Calculated properties

| Crystal | System | Functional | Remark | Result |
|---|---|---|---|---|
| unsupported 6-cation-layer Hf0.5Zr0.5O2 (100) slab cleaved from the antipolar Pbca phase | indices for lattice parameters 10.0, 5.2 and 5.1 Å, cation planes alternately Hf and Zr, ε_biaxial = +3%, pristine surfaces | HSE06 on r²SCAN+rVV10 geometries | this method missed its lab check; the k-mesh can miss a band edge | ionisation energy (from the bulk band edge, mean of both faces) 8.72 eV |
| unsupported (-111) nanosheet comprising 2 cationic layers of m-ZrO2 (P21/c) | 44 Å² surface cell, 4 × (one O swapped for 2 F) on each of the top and bottom faces | HSE06 on r²SCAN+rVV10 geometries | not checked against measurements; it may have no barrier to the lower form; only metastable; the k-mesh can miss a band edge | ionisation energy (face with the higher vacuum level) 10.65 eV; ionisation energy (face with the lower vacuum level) 10.57 eV; electron affinity (face with the higher vacuum level) 4.43 eV; electron affinity (face with the lower vacuum level) 4.35 eV; calculated band gap (counting any surface states) 6.21 eV |
| free-standing (110) slab of nonpolar orthorhombic (Pbcn) HfO2 with 4 cation layers | clean slab, indexed to a 4.9 × 5.7 × 5.2 Å bulk cell | r²SCAN+rVV10 | the same calculation in HSE06 missed its lab check; the k-mesh can miss a band edge | ionisation energy (from the bulk band edge, mean of both faces) 7.07 eV |